DFT results

Compound	System	Functional	Longest distance from Ti to its first shell of neighbours [Å]	Mean transverse strain [%]
C54 TiSi$_2$	-1.5% uniaxial strain parallel to [010]	PBEsol	2.725	0.098